hydroxylated monoclinic HfO2(-111) with terminal OH, bridging OH and H2O densities of 2.3, 2.3 and 2.3 nm⁻², respectively, etch step *Hf + *OH + HI(g) → *Hf-I + H2O(g) (HI turning OH into H2O), 1.31 nm² surface cell by HSE06-D3(BJ)//r2SCAN+rVV10 (remark: not checked against measurements; no saddle was found) -> maximum energy climb along the path through desorption, from any state to a later one 1.07 eV
the reaction CH3O* → HCHO* + H* on Ni-terminated δ-Ni2Si(100) (axes b < a < c) by rev-vdW-DF2 (remark: not checked against measurements) -> ΔE_rxn (species adsorbed separately) 0.66 eV
fifth intermediate in the aqueous cleavage of the Si-N bond of Si(NH2)3-NHSiH3 (a cluster model of silicon nitride) by HF with HCl, 3 further explicit waters, etchant at 1 mol/L, its parts already together, associative path; at this point: adduct by ωB97M-V/SMD//B3LYP-D4 -> Wiberg bond index of the Si–N bond to the leaving group 0.45, IAO partial charge of the central Si 1.77 e, leaving N atom charge (IAO) -0.93 e
H2O adsorbed on GaN(0001), with H on three in four of the top Ga atoms, intact molecule, surface coverage 0.95 nm^-2 by r2SCAN+rVV10 (remark: the slab has an unscreened polarization field) -> shortest O(adsorbate)-Ga(surface) bond length 2.04 angstrom, largest O-H bond length change upon adsorption 0.015 angstrom
Cl substituting for Al at the Σ3 (112)[1-10] symmetric tilt grain boundary in CsCl-type NiAl, one solute atom per 0.80 nm² by r2SCAN (remark: not checked against measurements) -> segregation energy at the most stable site, relative to a substitutional site in bulk NiAl (negative = favorable segregation) -0.75 eV
the gas-phase dissociative electron attachment e⁻ + GeMeF → GeF⁻ + CH3 by r2SCAN-D4//ωB97X-D3(BJ) (remark: not checked against measurements) -> minimum energy thermochemically required for the reaction at 0 K 1.48 eV
SiO2 on Si(110), Si dangling bond (backed by three Si, a centre of the Pb family) near the interface, 0.8 Å into the Si from interface 2 by HSE06 (remark: one site in one model; this method failed its lab check) -> Fermi energy relative to the Si VBM at which charge states +1 and 0 are equally stable 0.16 eV
amorphous SiCN:H with a hydrogen content of 21 at.% (simulation cell Si46N32C26H28), reaction Si-H + H2O → Si-OH + H2 of one molecule with one Si-H bond, one site selected for low TS energy, d(Si–H) = 1.49 Å, attacked Si with 1 H, 1 N and 2 C neighbors, leaving H with 1 Si by PBE0-D3(BJ) on r2SCAN+rVV10 geometries (remark: the glass is a bond-switching model; this glass's gap and easiest reactions may be those of defects) -> calculated band gap at Γ of the host cell before the molecule is added 3.17 eV, calculated Γ–Γ gap of the periodic cell at the reactant-complex geometry 3.14 eV, calculated Γ-point band gap of the cell at the transition state 3.12 eV, calculated Γ-point band gap of the product supercell 3.15 eV
GaAs (space group F-43m), As PKA, individual trajectory, 144-atom cell, T = 0 K, struck atom bound to 4 Ga atoms and given 13.1 eV of kinetic energy, directed about 3° from [100] and 52° from the direction of a bonding partner, Ga atom 4.3 Å forward along the recoil axis at a lateral offset of 1.9 Å by r2SCAN molecular dynamics -> E_pot(t = 6.91 fs) − E_pot(perfect crystal) 0.87 eV, E_pot(t = 8.92 fs) − E_pot(perfect crystal) 1.38 eV, E_pot(t = 13.07 fs) − E_pot(perfect crystal) 2.59 eV, E_pot(t = 19.82 fs) − E_pot(perfect crystal) 4.32 eV, E_pot(t = 27.38 fs) − E_pot(perfect crystal) 5.33 eV, E_pot(t = 41.83 fs) − E_pot(perfect crystal) 6.40 eV
SiOCH, modeled as methylated amorphous SiO2 with 2.8 Si-CH3 and 1.4 OH per nm², reaction O-H* + Ru(dmbd)(CO)3 → O-Ru(CO)3(dmbd·H)* (Ru(dmbd)(CO)3 = tricarbonyl(2,3-dimethylbutadiene)ruthenium), supercell area 1.45 nm², p_gas = 10 Pa by transition-state theory on rev-vdW-DF2//r2SCAN+rVV10 (remark: this method missed its lab check on sticking probabilities; a lower path may exist; one patch of a glass that a learned potential made; the slab may have a lower form) -> Arrhenius parameter Ea for the rate constant from the adsorbed state at 250 °C 1.10 eV, log10 of the rate constant from the adsorbed state in s⁻¹ at 250 °C 1.4, log10 of the rate constant of the reverse reaction in s⁻¹ at 250 °C 2.4, lg(rf / s⁻¹) per site, reverse reaction excluded, T = 250 °C -8.5
the (-111) twin boundary in β-Ga2O3 by PBEsol (remark: not checked against measurements; the cut leaves faces that lie above the crystal's plain ones) -> work of separation (W_sep) 1.84 J/m²
aqueous equilibrium [FeCl4]⁻ + Cl⁻ + H2O ⇌ [FeCl5(H2O)]²⁻ by PBE0-D3(BJ)/SMD//B3LYP-D4 with no outer waters (remark: the same calculation in ωB97M-V/SMD missed its lab check; the method's mean absolute error on like measurements is 8.8 log units) -> log₁₀ K_bind (25 °C) -7.1
interstitial O in amorphous In2O3, at a site where it rests at charge 0 as a peroxide ion, with O bonded to In at 2.21 Å, In at 2.45 Å, In at 2.57 Å, and O bonded to In at 2.18 Å, In at 2.23 Å by HSE06 (remark: a learned potential made the glass; not checked against measurements, and a related check on crystals missed; the RPA puts such levels lower in energy; one site in one model) -> (0/-2) thermodynamic transition level below the conduction band edge 0.42 eV
amorphous In-Ga-Zn oxide (In:Ga:Zn = 2:1:1), In atom (bonded to 6 O; 2.68 Å from the defect) at interstitial H (charge -1; as a hydroxyl; nearest metals Ga at 2.3 Å, Zn at 2.5 Å, In at 2.7 Å, In at 2.8 Å and Zn at 2.8 Å) by r2SCAN (remark: such values missed their lab check, which had only other elements; a learned potential made the glass; it may ionize in a larger cell; metals trap two of the electrons, and in HSE06 such forms are almost never as stable as charge +1; includes a lasting rearrangement of the glass) -> ¹¹⁵In nuclear quadrupole coupling constant (C_Q) 142 MHz, asymmetry parameter of the nuclear quadrupole interaction 0.55
TiAlN2 (space group I41/amd), interstitial H, another low site, H next to 1 N, 0.90 Å from the nearest ideal N site by r2SCAN -> H LVM energy (lowest of 3 modes, fixed host) 136 meV, H vibrational energy ħω (middle of three modes, frozen host lattice) 156 meV, energy of the highest of the three local vibrational modes of H in a frozen host lattice 347 meV
Y⁺ production in the gas phase through e⁻ + YI → Y⁺ + I + 2e⁻ by CCSD(T)//ωB97X-D3(BJ) (remark: not checked against measurements; includes a large, rough spin-orbit shift; a ground state's spin is unsure) -> minimum energy thermochemically required for the reaction at 0 K 9.78 eV
the aqueous cleavage of the Si-H bond of Si(GeH3)F2-H (a cluster model of SiGe) by OH⁻, 3 further explicit waters, etchant at 1 mol/L, an alternative to the lowest path found, associative path by ωB97M-V/C-PCM//B3LYP-D4 (remark: this method missed its lab check; rough, as a constrained structure stands in for a saddle) -> overall free-energy barrier ΔG‡ (25 °C, largest climb from the reactants or any earlier minimum) 83.9 kJ/mol
c-BN, vacancy on the N sublattice, charge +2, spin 1/2, about Td symmetry, nucleus: N with 4 B at 1.49 to 1.61 Å, 1.49 Å from the atom with the most spin, mean of 12 alike by r2SCAN on HSE06 geometries (remark: in a test radical the isotropic part was over 25% off the all-electron value) -> ¹⁴N Fermi contact hyperfine constant 0.47 MHz, dipolar hyperfine coupling T of ¹⁴N (A∥ = A_iso + 2T) 1.05 MHz
gaseous HfBr(NMe2)2, name: bromobis(dimethylamido)hafnium by ωB97M-V without VV10//ωB97X-D3(BJ) -> μ_tot 3.16 D
N2H4* + Br* → NH2NH* + HBr* on Mo(110) (5.3 Br/nm² precoverage), surface cell area 1.12 nm² by harmonic transition-state theory on RPBE//rev-vdW-DF2 (remark: the layer rearranges into a higher form than its reference, and a lower one may exist) -> log10 of the reverse rate coefficient in s⁻¹ per surface site at 300 °C, for unit coverages of the reacting species 6.3
second transition state (TS2) for breaking the Si-N bond of the Si3N4 model cluster Si(NH2)(OH)2-NHSiH3 with OH⁻(aq), 3 further explicit waters, etchant at 1 mol/L, associative path; at this point: H transfer by B3LYP-D4/C-PCM -> Si–N distance to the leaving group 1.741 angstrom, magnitude of the imaginary vibrational frequency 775 cm⁻¹
2H-WS2 (space group P6_3/mmc), substitutional Cu impurity at the W site by HSE06 (remark: less sure for a partly filled d or f shell; this method missed its lab check) -> (0/-1) thermodynamic transition level above the valence band edge 0.59 eV, (0/-1) thermodynamic transition level below the conduction band edge 1.00 eV
180-degree domain wall lying in (110) in ferroelectric Pca21 Zr0.75Hf0.25O2, a twin that exchanges a and b, by the operation (b,-a,-c), cations ordered with one Hf in each 12-atom cell by LDA on r2SCAN+rVV10 geometries (remark: not checked against measurements; the cell's two walls differ) -> wall energy 528.1 mJ/m², barrier for the whole wall to move one step, with oxygen staying in its cation tetrahedron 42.4 mJ/m²
the reaction CH2OH* → HCHO* + H* on Al-terminated θ-CuAl2(001) by harmonic transition-state theory on r2SCAN+rVV10//rev-vdW-DF2 (remark: the same calculation in rev-vdW-DF2 missed its lab check on barriers) -> log10 kf(200 °C) in s⁻¹ 9.0, log10 kf(300 °C) in s⁻¹ 9.6, log10 kf(400 °C) in s⁻¹ 10.1, log10 of the reverse rate coefficient in s⁻¹ per surface site at 300 °C, for unit coverages of the reacting species -1.2
SiF3I on (010)-oriented NiSi with a mixed Ni/Si terminating layer (crystal axes chosen so that b < a < c) by rev-vdW-DF2 (remark: this method missed its lab check on binding energies) -> harmonic Gibbs free energy of adsorption at 10 Pa and 200 °C 0.81 eV, harmonic Gibbs free energy of adsorption at 10 Pa and 300 °C 1.05 eV, harmonic Gibbs free energy of adsorption at 10 Pa and 400 °C 1.29 eV
TiZrPb2O6 (space group R3m), substitutional N impurity at the O site, Wyckoff site 9b, coordinated by 1 Zr, 1 Ti and 1 Pb at an average distance of 2.19 Å, growth conditions most favorable for this defect, Δμ_N = -1.03 eV and Δμ_O = -2.49 eV relative to the elemental phases by r2SCAN with HSE06 band edges (remark: an unsure finite-size correction; not checked against measurements) -> defect formation energy at the valence band maximum (q = +5) -2.40 eV
gas-phase reaction AlMe2(OiPr) → AlMe(OiPr) + Me by a collision-limit estimate on r2SCAN-D4//PBE0-D3(BJ) (remark: not checked against measurements) -> common logarithm of an upper bound on the high-pressure-limit rate constant in s⁻¹ at 200 °C -17.2, common logarithm of an upper bound on the high-pressure-limit rate constant in s⁻¹ at 300 °C -11.0, common logarithm of an upper bound on the high-pressure-limit rate constant in s⁻¹ at 400 °C -6.7
Al2O3/4H-SiC(0001) stack, Si atom (bonded to 1 O at 1.67 Å and 3 C at 1.88 Å; 0.8 Å into the 4H-SiC from the interface at the Si face (0001) of 4H-SiC) in a stack by HSE06 ΔSCF (remark: atoms' shifts narrowly missed their lab check; one small model of the interface; the frozen core made Si's shifts 12% too large in test molecules) -> Si 2p binding energy shift relative to the average inside the 4H-SiC 0.34 eV
W/W via interface, bcc (110) on both sides, with 7 B atoms/nm² at the interface, stack order bottom → top, close-packed rows ∥ by r2SCAN (remark: an idealized interface) -> average Bader charge per B atom in the interlayer -0.79 e, smallest distance between an boron atom and any tungsten atom 2.15 angstrom
a-Ga-Zn-O (cation ratio Ga:Zn = 1:1), Ga atom (bonded to 4 O; 2.09 Å from the defect) at an O vacancy holding one H (charge +1; as H on metal; the missing O was bonded to 2 Ga and 1 Zn; nearest metals Zn at 1.9 Å, Ga at 2.1 Å, Ga at 2.2 Å, Ga at 3.2 Å and Zn at 3.2 Å) by r2SCAN (remark: not checked against measurements; a learned potential made the glass; without the cell's charged background, about 0.2 eV higher per unit of positive charge; with the core hole its sign may differ) -> initial-state Ga 1s core-level binding energy shift relative to the Ga average in the defect-free film -0.36 eV, Ga 1s binding energy shift without final-state effects, relative to the same atom in the absence of the defect -0.16 eV
gas-phase reaction Ga(OtBu)3 + H2O → Ga(OH)(OtBu)2 + tBuOH by CCSD(T)//PBE0-D3(BJ) (remark: not checked against measurements) -> enthalpy of reaction at 298 K 8.4 kJ/mol
wurtzite AlN with Dy on 4.17% of the cation sites, stress-free, one quasi-random Al46Dy2N48 cell, single domain by r2SCAN (remark: the same calculation in r2SCAN+rVV10 missed its lab check) -> piezoelectric strain coefficient d33 5.7 pm/V, piezoelectric strain coefficient d31 -2.3 pm/V, piezoelectric strain coefficient d15 -2.9 pm/V, substrate-clamped piezoelectric response d33,f along c 4.24 pm/V